Task: estimate the MACE-MPA-0 (machine-learned potential) result for rhombohedral Zn3Al4Ga in R-3m, rhombohedral.
Answer: formation energy from the elements 0.02 eV atom⁻¹

Task: estimate the r2SCAN result for blue gold (AuIn2).
Answer: formation energy from the elements -0.31 eV atom⁻¹
In experiments on it, the formation enthalpy is -18 kcal/mol (298.15 K).

Q: What does HSE06 give for CaAg2ZnF8 in C2/m (remark: doubtful: it includes the strain energy of another functional's geometry)?
A: The formation energy from the elements is -2.08 eV atom⁻¹.

Task: estimate the r2SCAN+D4 result for Sr2CaP2O8 in R-3m (remark: doubtful: it includes the strain energy of another functional's geometry).
Answer: formation energy from the elements -3.23 eV atom⁻¹

Task: estimate the PBEsol result for rhombohedral TaIrCuNi3 in R3m, rhombohedral.
Answer: formation energy from the elements -0.27 eV atom⁻¹

Q: What does r2SCAN+D3(BJ)-ATM give for orthorhombic Ca3Mg2In3 in Immm, orthorhombic (remark: doubtful: it includes the strain energy of another functional's geometry)?
A: The formation energy from the elements is -0.40 eV atom⁻¹.

Q: What does BEEF-vdW give for monoclinic Ru3Pd4 in C2/m, monoclinic?
A: The formation energy from the elements is 0.15 eV atom⁻¹.

Task: estimate the PBEsol result for monoclinic TaWMo3 in Cm, monoclinic.
Answer: formation energy from the elements -0.08 eV atom⁻¹